Calculated properties

According to HSE06, GeTi3O8 (Immm) has a computed band gap of 3.05 eV.
At the r²SCAN level, YScO3 (Pm-3m) shows a computed band gap of 2.86 eV. As measured, YScO3 (phase not stated) has a band gap of 5.8 eV (film, co-sputtered on Ge).